Calculated properties

CCF2/Rh(100) by rev-vdW-DF2 => shortest C-Rh distance (adsorbate C, surface Rh) 2.10 angstrom, carbon–carbon bond length in the adsorbate 1.43 angstrom, adsorbate C–F bond length 1.35 angstrom